- GaN, point defect Pt_Ga, charge 0, spin 3/2, about C3v symmetry, nucleus: Ga with 4 N at 1.94 to 1.95 Å, 3.22 Å from the atom with the most spin, mean of 3 alike: PBEsol on HSE06 geometries (remark: the isotropic part lacks core polarization) Fermi contact term for ⁶⁹Ga 1.18 MHz, dipolar hyperfine coupling T(⁶⁹Ga) (A∥ = A_iso + 2T) 1.03 MHz